ωB97M-V/C-PCM//B3LYP-D4 gives the aqueous reaction of water with the SiGe model cluster Si(SiH₃)₂(OH)-GeH₃ that breaks the Si–Ge bond (3 further explicit waters, in pure water, direct path with no adduct) (remark: this method missed its lab check; ωB97M-V's barriers for Ge and SiGe are far above those from measured etch rates) an overall free-energy barrier ΔG‡ (25 °C, largest climb from the reactants or any earlier minimum) of 81.2 kJ/mol and a log10 of the Eyring rate constant per bond (s⁻¹) in pure water at 25 °C of -1.4. ωB97M-V/C-PCM//B3LYP-D4 gives Si-O bond breaking by H2O, with assistance from NH₃, in the water-solvated SiF₃-OSiH₃ cluster model of SiO₂ (3 further explicit waters, etchant at 1 mol/L, associative path) (remark: this method missed its lab check) an overall free-energy barrier ΔG‡ (25 °C, largest climb from the reactants or any earlier minimum) of 69.2 kJ/mol and a common logarithm of the transition-state theory (TST) rate per bond per second in 1 molar etchant at 25 °C of 0.7. LC-ωPBE-D3(BJ)/SMD//B3LYP-D4 gives the aqueous cleavage of the Si-F bond of Si(OSiH3)(OH)2-F (a cluster model of fluorinated SiO2) by water (3 further explicit waters, in pure water, an alternative to the lowest path found, associative path) (remark: this method missed its lab check) an overall free-energy barrier ΔG‡ (25 °C, largest climb from the reactants or any earlier minimum) of 72.3 kJ/mol. PBE0-D3(BJ)/SMD//B3LYP-D4 gives the aqueous cleavage of the Si-O bond of Si(OSiH3)2F-OSiH3 (a cluster model of SiO2) by water (helped by NH4⁺) (3 further explicit waters, etchant at 1 mol/L, associative path) (remark: this method missed its lab check) an overall free-energy barrier ΔG‡ (25 °C, largest climb from the reactants or any earlier minimum) of 66.5 kJ/mol and a common logarithm of the transition-state theory (TST) rate per bond per second in 1 molar etchant at 25 °C of 1.1.